DFT results

Crystal  Space group  Case  Functional  Remark  Result
HCOO overlayer on Mo(321)  -  simulation cell of 1.11 nm² in the surface plane  rev-vdW-DF2  -  work function Φ at 0.9 nm⁻² 4.20 eV; adsorbate Bader charge, averaged over the adlayer, at 0.9 adsorbates/nm² -0.69 e; work function Φ at 2.7 nm⁻² 3.95 eV; adsorbate Bader charge, averaged over the adlayer, at 2.7 adsorbates/nm² -0.91 e; work function Φ at 3.6 nm⁻² 4.29 eV; adsorbate Bader charge, averaged over the adlayer, at 3.6 adsorbates/nm² -1.21 e
Si(100)-(2×1), with one H on each dimer atom  -  etch step Br2(g) → Br (on its neighbour Si) + Br (on the site's own Si), with the surface's Si-Si parted (the first reaction of Br2 near the Si-Si back bond of (*Si)2(*SiH)SiH), 1.18 nm² cell  transition-state theory on ωB97M-V//r2SCAN+rVV10  r2SCAN+rVV10 missed its lab check on barriers; another bond may react more easily  log10 of the rate of passing over the activation barrier in s⁻¹ per available site, gas reactant at 1 Torr, 25 °C -8.2; log10 of the rate of passing over the activation barrier in s⁻¹ per available site, gas reactant at 1 Torr, 250 °C -3.7; log10 of the rate of passing over the activation barrier in s⁻¹ per available site, gas reactant at 1 Torr, 600 °C -1.1; log10 of the kinetic constant in s⁻¹ for the adsorbed molecule passing over the barrier at 25 °C -1.0; log10 of the kinetic constant in s⁻¹ for the adsorbed molecule passing over the barrier at 250 °C 4.8
gas-phase dissociative electron attachment e⁻ + c-C4H6F2 → C4H6F⁻ (SMILES F[C]1CCC1) + F  -  parent molecule: 1,1-difluorocyclobutane  PBE0-D3(BJ)//ωB97X-D3(BJ)  not checked against measurements  minimum energy thermochemically required for the reaction at 0 K 4.92 eV
tetragonal Pt3Al  P4/mbm, tetragonal  after r2SCAN structural relaxation  HSE06 + Boltzmann transport with a constant relaxation time  the same calculation in r2SCAN missed its lab check on Hall coefficients for a constant mean free path; the mean Hall coefficient's sign depends on the scattering that is assumed  low-field ordinary Hall constant at 295 K for a field applied along the a direction (positive if hole-like) 1.19 ×10⁻¹⁰ m³/C; ordinary weak-field Hall coefficient at 295 K with the field along the c axis (negative for electron-like carriers) 2.37 ×10⁻¹⁰ m³/C; ordinary R_H at 295 K (low-field limit, directional average, negative if electron-like) 1.58 ×10⁻¹⁰ m³/C